Simulation summary

crystal  theory  result
gaseous PMe2(SH)  PBE0-D3(BJ)  P-C distance (centre to ligand) 1.838 Å; P-S distance (centre to ligand) 2.125 Å; intrinsic atomic orbital charge on the central P 0.51 e; Bader charge on the central P 1.39 e
gaseous PMe2(OtBu)  PBE0-D3(BJ)  P-C distance (centre to ligand) 1.828 Å; P-O distance (centre to ligand) 1.654 Å; intrinsic atomic orbital charge on the central P 0.80 e; Bader charge on the central P 1.82 e